gaseous NiOI, name: iodooxonickel by CCSD(T)//ωB97X-D3(BJ) (remark: not checked against measurements) → electron affinity (adiabatic) 3.62 eV
gaseous Al(C5Me5)Me2, name: dimethyl(pentamethylcyclopentadienyl)aluminium by ωB97M-V//ωB97X-D3(BJ) (remark: not checked against measurements; the ion is at best metastable) → adiabatic electron affinity (rearranged anion) -0.35 eV, vertical electron detachment energy of the rearranged anion 0.83 eV
gaseous NbF2Cl, name: chlorodifluoroniobium by B2GP-PLYP-D3(BJ)//ωB97X-D3(BJ) (remark: not checked against measurements; a ground state's spin is unsure) → electron affinity (adiabatic) 1.26 eV, vertical detachment energy of the anion 1.80 eV
gaseous CH2CH2CH2CH2CH2CH2SH by ωB97M-V//ωB97X-D3(BJ) (remark: not checked against measurements) → adiabatic electron affinity (rearranged anion) 2.57 eV
gaseous PH(NEtMe), name: (ethylmethylamido)hydridophosphorus by ωB97M-V//ωB97X-D3(BJ) (remark: not checked against measurements) → electron affinity (adiabatic) 0.75 eV
gaseous SiEtF3, name: ethyltrifluorosilane by B2GP-PLYP-D3(BJ)//ωB97X-D3(BJ) (remark: the ion is at best metastable; a dipole-bound anion wouldn't show in this basis) → electron affinity (adiabatic) -0.99 eV
gaseous SiCl2(NMe2)2, name: dichlorobis(dimethylamino)silane by ωB97M-V//ωB97X-D3(BJ) (remark: not checked against measurements; the ion is at best metastable; a dipole-bound anion wouldn't show in this basis) → electron affinity (adiabatic) -0.26 eV
gaseous NbBr2, name: niobium dibromide by ωB97M-V//ωB97X-D3(BJ) (remark: not checked against measurements; a ground state's spin is unsure) → electron affinity (adiabatic) 1.65 eV, vertical detachment energy of the anion 1.86 eV
gaseous CH2FCHF2, name: 1,1,2-trifluoroethane by CCSD(T)//ωB97X-D3(BJ) (remark: not checked against measurements; the ion is at best metastable) → AEA to a weakly bound anionic complex of fragments -0.44 eV, vertical detachment energy (VDE) of the anion as a loosely bound fragment complex 4.15 eV
gaseous AlCpH2, name: (cyclopentadienyl)dihydridoaluminium by r2SCAN-D4//ωB97X-D3(BJ) (remark: not checked against measurements; the ion is at best metastable) → adiabatic electron affinity (rearranged anion) 0.31 eV, vertical electron detachment energy of the rearranged anion 1.35 eV
gaseous AsH2(CF3), name: (trifluoromethyl)arsine by ωB97M-V//ωB97X-D3(BJ) (remark: not checked against measurements; the ion is at best metastable) → electron affinity (adiabatic) -0.28 eV, vertical detachment energy of the anion 1.34 eV
gaseous WO2(OiPr), name: isopropoxodioxotungsten by ωB97M-V//ωB97X-D3(BJ) (remark: not checked against measurements) → electron affinity (adiabatic) 2.08 eV
gaseous RhCp(CO)(PMe3), name: carbonyl(cyclopentadienyl)(trimethylphosphine)rhodium by PBE0-D3(BJ)//ωB97X-D3(BJ) (remark: not checked against measurements; the ion is at best metastable; a dipole-bound anion wouldn't show in this basis) → electron affinity (adiabatic) -0.11 eV
gaseous Hf(EtCp), name: (ethylcyclopentadienyl)hafnium by ωB97M-V//ωB97X-D3(BJ) (remark: not checked against measurements; a ground state's spin is unsure) → electron affinity (adiabatic) 0.22 eV, vertical detachment energy of the anion 0.21 eV
gaseous NbF3(NCO), name: trifluoro(isocyanato)niobium by ωB97M-V//ωB97X-D3(BJ) (remark: not checked against measurements; a ground state's spin is unsure; spin-contaminated) → electron affinity (adiabatic) 1.81 eV
gaseous B(CF3)Cl, name: chloro(trifluoromethyl)boron by ωB97M-V//ωB97X-D3(BJ) (remark: not checked against measurements; a ground state's spin is unsure) → electron affinity (adiabatic) 1.62 eV
gaseous GaMe(CH2Ph), name: (benzyl)(methyl)gallium by ωB97M-V//ωB97X-D3(BJ) (remark: not checked against measurements) → electron affinity (adiabatic) 1.36 eV
gaseous N(OH), name: hydroxonitrogen by CCSD(T)//ωB97X-D3(BJ) (remark: not checked against measurements; more diffuse functions might bind the anion more; the ion is at best metastable) → electron affinity (adiabatic) -0.15 eV, vertical detachment energy of the anion 0.00 eV
gaseous InMe(NH2), name: amido(methyl)indium by ωB97M-V//ωB97X-D3(BJ) (remark: not checked against measurements; a structure keeps a stray imaginary mode) → electron affinity (adiabatic) 1.48 eV, vertical detachment energy of the anion 1.71 eV
gaseous HfF(NMe2)3, name: tris(dimethylamido)fluorohafnium by ωB97M-V//ωB97X-D3(BJ) (remark: not checked against measurements; the ion is at best metastable) → electron affinity (adiabatic) -0.59 eV, vertical detachment energy of the anion 0.67 eV
gaseous C8H23O4Si4 (SMILES [CH2][Si]1(C)O[Si](C)(C)O[Si](C)(C)O[Si](C)(C)O1) by ωB97M-V//ωB97X-D3(BJ) (remark: not checked against measurements) → electron affinity (adiabatic) 1.44 eV
gaseous AlH(NEtMe2), name: (ethyldimethylamine)hydridoaluminium by r2SCAN-D4//ωB97X-D3(BJ) (remark: not checked against measurements; more diffuse functions might bind the anion more; the ion is at best metastable; a dipole-bound anion wouldn't show in this basis) → AEA to a weakly bound anionic complex of fragments -0.16 eV
gaseous BH, name: boron monohydride by r2SCAN-D4//ωB97X-D3(BJ) (remark: not checked against measurements; more diffuse functions might bind the anion more) → electron affinity (adiabatic) 0.53 eV, vertical detachment energy of the anion 0.51 eV
gaseous Ga(vinyl), name: vinylgallium by ωB97M-V//ωB97X-D3(BJ) (remark: not checked against measurements; more diffuse functions might bind the anion more; the ion is at best metastable) → electron affinity (adiabatic) -0.01 eV, vertical detachment energy of the anion 0.01 eV
gaseous TiCl2(NH3), name: amminedichlorotitanium by r2SCAN-D4//ωB97X-D3(BJ) (remark: not checked against measurements; a ground state's spin is unsure) → electron affinity (adiabatic) 0.50 eV, vertical detachment energy of the anion 0.52 eV
gaseous SbH(NCO), name: hydrido(isocyanato)antimony by ωB97M-V//ωB97X-D3(BJ) (remark: not checked against measurements) → electron affinity (adiabatic) 1.79 eV
gaseous AlH(OMe)2, name: hydridodimethoxoaluminium by PBE0-D3(BJ)//ωB97X-D3(BJ) (remark: not checked against measurements; the ion is at best metastable) → electron affinity (adiabatic) 0.15 eV, vertical detachment energy of the anion 1.09 eV
gaseous RuOF4, name: tetrafluorooxoruthenium by CCSD(T)//ωB97X-D3(BJ) (remark: not checked against measurements; a ground state's spin is unsure) → electron affinity (adiabatic) 4.35 eV
gaseous BCl(NH3), name: amminechloroboron by PBE0-D3(BJ)//ωB97X-D3(BJ) (remark: not checked against measurements; the ion is at best metastable; a dipole-bound anion wouldn't show in this basis) → AEA to a weakly bound anionic complex of fragments 0.02 eV
gaseous HfCpH2, name: (cyclopentadienyl)dihydridohafnium by r2SCAN-D4//ωB97X-D3(BJ) (remark: not checked against measurements; a ground state's spin is unsure) → electron affinity (adiabatic) 0.39 eV, vertical detachment energy of the anion 0.46 eV
gaseous Fe(C6H6), name: (benzene)iron by B2GP-PLYP-D3(BJ)//ωB97X-D3(BJ) (remark: not checked against measurements; a ground state's spin is unsure) → electron affinity (adiabatic) 0.19 eV, vertical detachment energy of the anion 0.17 eV
gaseous Y(SiH3)Cl, name: chloro(silyl)yttrium by ωB97M-V//ωB97X-D3(BJ) (remark: not checked against measurements) → electron affinity (adiabatic) 1.53 eV